Calculated properties

Q: What does HSE06 give for substitutional zinc (Zn_Hf) near the interface in an amorphous HfO2-on-InGaZn4O7 stack, both layers amorphous (at a depth of 1.0 Å in amorphous HfO2 from interface 2, 7-fold coordinated by O) (remark: one site in one model; a metastable level; not converged with the cell's size; this method missed its lab check; includes rebonding)?
A: The vertical charge transition level above the VBM of amorphous InGaZn4O7 (charge -1 → -2) is 3.04 eV, the structural relaxation energy after vertical charging, q = -1 to q = -2 is 1.61 eV, the vertical charge transition level above the VBM of amorphous InGaZn4O7 (charge -2 → -1) is 0.29 eV, the structural relaxation energy after vertical charging, q = -2 to q = -1 is 1.13 eV and the ΔQ = (Σ mi ΔR_i²)^½ between charge states -1 and -2 is 19.4 amu^½ Å.

Q: What does RPBE//r2SCAN+rVV10 give for the reaction Sc* + 3 F* + 3 NH3(g) → Sc vacancy + Sc(NH2)3(g) + 3 HF(g) at a top Sc atom (originally bonded to 5 F) on ScF3(100) at its fivefold site (1.62 nm² cell) (remark: r2SCAN+rVV10 missed its lab check on which materials etch; includes a rearrangement of the surface; the vacancy's form may be peculiar to r2SCAN+rVV10)?
A: The overall ΔE per removed atom is 8.74 eV.

Task: estimate the r2SCAN with half a core hole result for an O atom (of a hydroxyl; neighbours Ga at 1.98 Å (which has 4 O), Zn at 2.25 Å (5 O), In at 2.29 Å (6 O); H at 0.975 Å; 0.97 Å from the defect) at interstitial H (charge +1; as a hydroxyl; nearest metals Ga at 2.4 Å, Zn at 2.6 Å, Zn at 2.7 Å, In at 2.7 Å and Ga at 3.0 Å) in amorphous In-Ga-Zn oxide (In:Ga:Zn = 2:1:3) (1 eV broadening, energy scale calibrated to ZnO's measured peak) (remark: such values missed their lab check; a learned potential made the glass).
Answer: X-ray absorption onset E_onset at the O K edge (0.25 Mb criterion) 534.21 eV, intensity-weighted mean energy of the O K-edge absorption (528–548 eV) 539.92 eV, X-ray absorption peak energy Ep (O K edge, 1st of 2 peaks) 536.7 eV and position of the 2nd of 2 oxygen K-edge absorption peaks 539.0 eV

Q: What does optB88-vdW//rev-vdW-DF2 give for the reaction Ru(CH2CHCHCH2)(PhEt)* → Ru(CH2CHCHCH2)* + PhEt* on Ru(0001) precovered with 10.1 H per nm² (1.59 nm² cell, PhEt: ethylbenzene) (remark: the same calculation in rev-vdW-DF2 missed its lab check on clean surfaces' barriers; the search may have missed a lower arrangement of the layer)?
A: The saddle-point energy with respect to the gaseous reactant is -2.61 eV.

Task: estimate the r2SCAN+rVV10 result for Ag_2 cluster on the hydroxylated (-111) surface of monoclinic HfO2 with 2.3 nm⁻² terminal OH and 2.3 nm⁻² bridging OH (most stable horizontal arrangement).
Answer: shortest intracluster Ag–Ag distance 2.53 Å, minimum distance to surface O atoms 2.29 Å, total Bader charge of the cluster 0.05 e, net spin magnetization of the cluster by Hirshfeld partitioning 0.0 μ_B and E_adh, frozen free-cluster reference (positive = bound) 1.80 eV

Task: estimate the rev-vdW-DF2//r2SCAN+rVV10 result for Ru(EtCp)2 adsorbed on fluorinated anatase TiO2(101), with 5.2 terminal F and 5.2 bridging F per nm² (molecular adsorbate, areal density 0.86 nm⁻²) (remark: not checked against measurements; the gap nearly closes, so it's sensitive to the cell and method).
Answer: adsorption energy, defined as E(adsorbate/surface) − E(surface) − E(free adsorbate) -1.11 eV

Task: estimate the RPBE//rev-vdW-DF2 result for the surface reaction CH3CH(CH2)NCHCH_ads → CH3C(CH2)NCHCH_ads + H_ads on NiSi(010) terminated by both Ni and Si atoms (axis convention b < a < c).
Answer: transition-state energy relative to the adsorbed reactant 0.96 eV

Q: What does rev-vdW-DF2 give for Sc(Me-amd)Cp2 adsorbed on Al/Sc-terminated Al3Sc(111) precovered with 6.9 CH3 per nm² (2.03 nm² cell, Me-amd: N,N'-dimethylacetamidinate) (remark: this method missed its lab check on clean surfaces)?
A: The energy of adsorption (negative = exothermic) is -0.68 eV.

Q: What does RPBE//r2SCAN+rVV10 give for the reaction I(g) → I(surface) on initially bare Si(111), with adatoms and rest atoms (2×2), after adsorbing 10.4 I per nm² (1.53 nm² cell) (remark: r2SCAN+rVV10 missed its lab check on metals; a rebuilt layer, which a real surface needn't reach)?
A: The ΔEr averaged over coverage from 0 to this value is -1.78 eV.

Q: What does r2SCAN-D4/SMD//B3LYP-D4 with no outer waters give for the aqueous conversion of [WO2(C2H4NO2)(OH)2]⁻ (distorted octahedral, singlet, ligand bound by 1 O on N and 1 carbonyl O, protonated at amide N) to [WO3(C2H4NO2)]⁻ (trigonal bipyramidal, singlet, ligand bound by 1 O on N and 1 carbonyl O, protonated at amide N) (balanced by liquid water; ligand, in any protonation state: acetohydroxamate) (remark: not checked against measurements)?
A: The Gibbs energy change under standard-state conditions at 25 °C is 3.4 kJ mol⁻¹.

Task: estimate the HSE06 result for Zn on Al's site next to a vacancy of N in wurtzite AlN (P63mc) (charge +1, spin 1/2, about Cs symmetry, nucleus: Al with 3 N at 1.82 to 1.83 Å, 3.53 Å from the atom with the most spin).
Answer: ²⁷Al CQ 28.3 MHz, EFG asymmetry parameter η 0.05, net spin within the atom's Voronoi cell 0.113 electrons, spin-up minus spin-down p occupation in the atom's PAW sphere 0.010 electrons and integrated d spin density inside the atomic PAW sphere 0.005 electrons

Task: estimate the r2SCAN ΔSCF result for P on N's site next to a vacancy of Ga in wurtzite GaN (P63mc) (charge -3, atom: Ga with 3 N at 1.97 to 1.98 Å and 1 P at 2.23 Å, 2.2 Å from the defect) (remark: such values missed their lab check, which had only other elements).
Answer: ΔEB(Ga 2p) relative to the perfect crystal -1.46 eV, Ga 2p BE shift due to initial-state effects, relative to the perfect lattice -1.20 eV and screening contribution to the Ga 2p binding-energy shift with respect to the pristine crystal -0.26 eV